L12 Al3Sc (Pm-3m), yttrium substitutional on aluminum (YAl) | PBEsol (remark: not checked against measurements) | relaxation volume: 19.1 Å³ | minimum dE_f/dε over defect orientations for biaxial tensile strain in the (001) plane: -176 meV/% | upper bound over defect orientations of the formation energy change per unit tensile biaxial strain in the (001) plane: -169 meV/% | dE_f/dε for uniaxial stress ∥ [100] (ε > 0 in tension, min. over orientations): -72 meV/% | maximum ∂E_form/∂ε over orientations, uniaxial tension along [100] with lateral relaxation: -67 meV/%